DFT-PBEsol gives CaNiAl(010) (No. 57) (7.5 Å thick film) a WF of 3.1 eV.
DFT-r2SCAN gives SnGe7C2(100) (No. 119) (5.6 Å thick film) (remark: doubtful: the cells may differ in a second way, such as a distortion that only some of them made, so their differences needn't come from the stated change) a WF of 4.9 eV.
DFT-r2SCAN predicts that Ti2VCN2(110) (No. 139) (8.3 Å thick film) has a WF of 3.3 eV.
vdW-DF3-opt2 predicts that the (100) surface of LaSc2Rh9 (C2/m) (12.6 Å film) has a WF of 4.7 eV.
DFT (LDA) gives TaNbSn(100) (No. 107) (12.3 Å thick film) a WF of 3.9 eV.
optB88-vdW gives TaNb2C3(100) (No. 129) (7.9 Å thick film) a WF of 4.2 eV.
r2SCAN+D3(BJ)-ATM gives Sc3P2(010) (No. 62) (5.6 Å thick film) a WF of 3.5 eV.
DFT-r2SCAN gives HfTa2C2(010) (No. 71) (4.3 Å thick film) a WF of 3.7 eV.
DFT-HSE06 predicts that Zr2Pt2GaBi(110) (No. 122) (6.7 Å thick film) (remark: doubtful) has a WF of 4.0 eV.
DFT-PBEsol gives a (100) film of Ta3Mo (about 9 Å thick ({110} on the underlying cubic axes), with W for the outermost Mo) a WF of 4.8 eV.
HSE12s predicts that CoPt(100) (No. 129) (10.7 Å thick film) has a WF of 4.6 eV.
DFT-PBEsol gives the (11-20) surface of Hf2ZrN2 (R3m) (8.0 Å film) a WF of 3.4 eV.
DFT-HSE06 predicts that the (10-10) surface of YbNiAl (P-62m) (11.4 Å film) has a WF of 2.7 eV.
DFT-PBEsol predicts that TiTe4(110) (No. 124) (13.7 Å thick film) has a WF of 4.3 eV.
DFT-PBEsol predicts that VMnAl2(110) (No. 216) (8.3 Å thick film) (remark: doubtful) has a WF of 4.6 eV.
r2SCAN+rVV10 gives Y3AsS2(10-10) (No. 164) (3.4 Å thick film) (remark: doubtful) a WF of 4.3 eV.